Compound & Space group & Case & Theory & Result \\
\hline
TiMo$_{3}$S$_{6}$Te$_{2}$ & P3m1 & -1.5% biaxial strain in the (0001) plane & rVV10 & cell volume per atom 20.2 Å³/atom \\
Rb$_{2}$Li$_{2}$ThO$_{4}$ & C2/m & - & DFT (LDA) & formation energy per atom -2.59 eV per atom \\